Crystal, Space group, System, Functional, Remark, Result
Hf6TiN8, Fm-3m, (100) surface, r2SCAN, "on the Hf2TiN4 side of (100), next to Hf and N", "dissociative adsorption barrier of gas-phase H₂ (r2SCAN) 0.2 eV; E_a(H₂* dissociation, r2SCAN) 0.38 eV; r2SCAN saddle-point energy for H₂ dissociation 0.20 eV; energy of dissociatively adsorbed H₂ with adjacent fragments, using the r²SCAN functional -0.45 eV"
Hf₁₂Pb₅B₆Bi₄, "P6̄2m, #189", (0001) surface, r2SCAN, "on (0001), next to Bi and Pb", "dissociative adsorption barrier of gas-phase H₂ (r2SCAN) 1.74 eV; r2SCAN saddle-point energy for H₂ dissociation 1.74 eV; energy of dissociatively adsorbed H₂ with adjacent fragments, using the r²SCAN functional 1.46 eV"
Ta₁₂Nb₃In₃N₇, "P3̄1m, #162", (0001) surface, r2SCAN, "on (0001), next to In", "dissociative adsorption barrier of gas-phase H₂ (r2SCAN) 1.13 eV; r2SCAN saddle-point energy for H₂ dissociation 1.13 eV; energy of dissociatively adsorbed H₂ with adjacent fragments, using the r²SCAN functional 0.45 eV"
Co₂GeSe, "Pmc2₁, #26", (110) surface, r2SCAN, "on (110), nearest to Co", dissociative adsorption barrier of gas-phase H₂ (r2SCAN) 0.13 eV